Formula	Space group	Case	Method	Theoretical E$_g$ [eV]
ordered NiGe$_{0.5}$Si$_{0.5}$	Pmn2$_1$, no. 31	(001) plane strained biaxially by +2%, remaining dimensions unchanged	LDA	0.0